Calculated properties

When hcp Co (P6_3/mmc) (+2% biaxial strain parallel to (0001), zero out-of-plane strain) is calculated with MEAM (force field), the strain-induced change in total energy is 11.97 meV/atom and the mean in-plane normal stress in the tension-positive convention is 8.246 GPa. We ran r²SCAN+rVV10 on a sheet of SnGeSe2 (+4.5% biaxial strain in its plane) and found that its strain-induced change in total energy is 23.33 meV/atom and its avg. in-plane σ2D (tension > 0) is 3.275 N/m. We ran r²SCAN on BaHfSi3O9 (P-6c2) (+1.6% biaxial strain parallel to (0001), zero out-of-plane strain) and found that its strain-induced change in total energy is 4.801 meV/atom and its mean in-plane normal stress in the tension-positive convention is 3.680 GPa. We ran PET-OMat-S+D3(BJ) (machine-learned potential) on BrF3 (Cmc2_1) ([001] axis strained uniaxially by +2%) (remark: doubtful: it relaxed to a cell whose proportions differ from the given one's by over 8%) and found that its strain-induced change in total energy is 0.389 meV/atom and its uniaxial stress (+ tensile, − compressive) is 0.455 GPa. When PbC2O4 (P-1) (+0.5% biaxial strain in the (001) plane) is calculated with rev-vdW-DF2, the strain-induced change in total energy is 0.018 meV/atom and the mean in-plane normal stress in the tension-positive convention is 0.265 GPa. We ran PET-MAD-S 1.6 (machine-learned potential) on IrRh (Pmmm) ([001] axis strained uniaxially by -1.5%) and found that its strain-induced change in total energy is 4.678 meV/atom and its uniaxial stress (+ tensile, − compressive) is -7.247 GPa. We ran MACE-MPA-0 (machine-learned potential) on FePtNi6 (P4/mmm) ([100] axis strained uniaxially by +3%) and found that its strain-induced change in total energy is 5.366 meV/atom and its uniaxial stress (+ tensile, − compressive) is 5.119 GPa. We ran PBE+D3 on rhombohedral Sb (-1.2% isotropic strain within the (0001) plane) and found that its strain-induced change in total energy is 2.875 meV/atom and its mean in-plane normal stress in the tension-positive convention is -1.132 GPa. When Al3B5N8 (C2) (-1.5% isotropic strain within the (100) plane) is calculated with rev-vdW-DF2, the strain-induced change in total energy is 7.117 meV/atom and the mean in-plane normal stress in the tension-positive convention is -8.452 GPa. When MgAl2S4 (Pnma) (+2.25% biaxial strain parallel to (010), zero out-of-plane strain) is calculated with PET-OMat-S+D3(BJ) (machine-learned potential), the strain-induced change in total energy is 10.06 meV/atom and the mean in-plane normal stress in the tension-positive convention is 3.639 GPa. We ran PBE on a sheet of TiSnS4 (-1% biaxial strain in its plane) and found that its strain-induced change in total energy is 2.541 meV/atom and its avg. in-plane σ2D (tension > 0) is -0.883 N/m. We ran GFN1-xTB (tight binding) on Al5P2As3 (I-4m2) ([100] axis strained uniaxially by -1%) and found that its strain-induced change in total energy is 0.614 meV/atom and its uniaxial stress (+ tensile, − compressive) is -0.923 GPa.